| Compound | System | Method | Remark | Li magnetic moment (Hirshfeld) [μB] | Total spin magnetic moment [μB] |
|---|---|---|---|---|---|
| one Li atom on free-standing pristine monolayer 1T-PtS2 | where it lands | r2SCAN+rVV10 | the spin state depends on the k-mesh | 0.03 | 1 |